DFT results

A C atom (in CHO; bonded to H and O, and to N of the surface) of reacted CO (turned into CH2NO (with NH2 from the slab, on Si)) on (101)-oriented α-cristobalite SiO2 with 4.9 × 10¹⁴ surface NH2 groups/cm² (adsorbate coverage of 0.61 per nm²) was studied in r²SCAN ΔSCF on r²SCAN+rVV10 geometries (remark: its lab check passed, but had no case like this; one of several forms of this termination; the surface is metastable, as it has a lower form; other products may be lower; less sure, as electrons probably drifted into a level that the hole pulls down), where its C 1s binding energy (referenced to the vacuum level of the adsorbate-free surface, calibrated to one measured line) equals 292.37 eV.